{"formula": "half-Heusler TiCoSb", "sg": "F-43m", "case": "-1.2% uniaxial strain along [110]", "xc": "GW (G₀W₀@PBE)", "calculated band gap [eV]": 1.4}
{"formula": "cubic perovskite AgMgF3", "sg": "Pm-3m", "xc": "GW (G₀W₀@PBE)", "calculated band gap [eV]": 5.1}
{"formula": "Ta2NbW3", "sg": "#65", "xc": "DFT (PBE)", "calculated band gap [eV]": 0.0}
{"formula": "AlB3N4", "sg": "#160", "case": "at 4.5 GPa", "xc": "DFT (PBE)", "calculated band gap [eV]": 2.9}
{"formula": "2H-tungsten diselenide", "observed": "band gap 1.2 eV (2H, bulk, indirect)", "xc": "DFT (PBEsol)", "calculated band gap [eV]": 0.9}
{"formula": "Na3CoO3", "sg": "#217", "case": "-1.5% uniaxial strain along [001]", "xc": "DFT (PBE)", "calculated band gap [eV]": 0.7}
{"formula": "TaW", "sg": "#129", "xc": "DFT (LDA)", "calculated band gap [eV]": 0.0}
{"formula": "In3GaO6", "sg": "#146", "case": "-1.6% biaxial strain in the (0001) plane", "xc": "DFT (PBE)", "calculated band gap [eV]": 1.3}
{"formula": "HfSSe", "sg": "#156", "case": "P3m1 order with 25% unlike pairs", "xc": "HSE06@PBE", "calculated band gap [eV]": 1.0}
{"formula": "TiSi3O8", "sg": "#12", "xc": "hybrid DFT (HSE06)", "calculated band gap [eV]": 3.5}
{"formula": "rorisite (CaFCl)", "sg": "#129", "xc": "GW (G₀W₀@PBE)", "calculated band gap [eV]": 9.0}
{"formula": "Al3P2As", "sg": "P3m1", "case": "+0.5% uniaxial strain along [0001]", "xc": "TPSS", "calculated band gap [eV]": 1.7}
{"formula": "Ru6PtNiSi4", "sg": "Pm", "xc": "DFT (LDA)", "calculated band gap [eV]": 0.0}
{"formula": "In4TeSe2S", "sg": "#8", "xc": "DFT (PBEsol)", "remark": "doubtful: the gap is so narrow that the bands may be crossed or inverted", "calculated band gap [eV]": 0.1}
{"formula": "NaLiNb2O6", "sg": "#155", "xc": "HSE06@PBE", "calculated band gap [eV]": 4.2}
{"formula": "TiMo3S8", "sg": "#187", "case": "-1% biaxial strain in the (0001) plane", "xc": "DFT (PBE)", "calculated band gap [eV]": 0.0}
{"formula": "AgI", "sg": "F-43m", "case": "-1.5% biaxial strain in the (001) plane", "observed": "unstrained AgI (zincblende, F-43m): band gap 2.8 eV", "xc": "hybrid DFT (HSE06)", "calculated band gap [eV]": 2.5}
{"formula": "TaNbSe8", "sg": "P422", "case": "+1.6% biaxial strain in the (001) plane", "xc": "DFT (PBE)", "calculated band gap [eV]": 0.0}
{"formula": "kappa-aluminum oxide", "case": "+1.2% biaxial strain in the (010) plane", "observed": "unstrained Al2O3 (phase not stated): band gap 8.8 eV (direct)", "xc": "DFT (r2SCAN)", "calculated band gap [eV]": 5.8}
{"formula": "Ca2BiH", "sg": "#187", "case": "at 6 GPa", "xc": "DFT (r2SCAN)", "calculated band gap [eV]": 1.6}
{"formula": "ZnHgI4", "sg": "P-4m2", "case": "-1.2% biaxial strain in the (001) plane", "xc": "HSE06@PBE", "calculated band gap [eV]": 2.5}
{"formula": "Sn2CdSeTe2", "sg": "P3m1", "case": "on the lattice of Sn2GeSeTe2", "xc": "hybrid DFT (HSE06)", "calculated band gap [eV]": 0.0}
{"formula": "rutile GeO2", "sg": "P42/mnm", "case": "at 7.5 GPa", "observed": "GeO2 (rutile, P42/mnm) at ambient pressure: band gap 4.68 eV", "xc": "DFT (PBE)", "calculated band gap [eV]": 2.0}
{"formula": "AlB3As4", "sg": "#215", "xc": "HSE06@PBE", "calculated band gap [eV]": 1.6}